According to DFT (r2SCAN), Sn4Si4CGe7 in P1 has a cell length a of 3.998 Å, a b lattice parameter of 6.982 Å and a cell length c of 13.82 Å. According to r²SCAN+D3(BJ), monoclinic Bi$_2$Sb$_4$S$_4$Te$_5$ in #8 has a cell length a of 21.56 Å, a b lattice parameter of 4.154 Å, a cell length c of 11.31 Å, a density of 6.178 g cm⁻³, an average nearest-neighbor distance of 2.823 Å and a lattice angle β of the conventional cell of 117.5 deg. At the DFT (r2SCAN) level, an Al dopant on a Sn site in tetragonal Pd$_9$Sn$_2$Bi in #123 (1 out of 4) shows a cell length a of 4.018 Å, a cell length c of 12.01 Å, a doped-site bond distance d$_{avg}$, averaged over the 12 nearest neighbours of 2.781 Å and a relative change in mean atomic volume of -1.573 %. At the DFT (r2SCAN) level, a Cd dopant on a Ga site (2-fold site) in hexagonal SrNi$_2$Ga$_9$ in #191 (1 out of 18) shows a cell length a of 7.922 Å, a cell length c of 3.918 Å and a relative change in mean atomic volume of 1.867 %.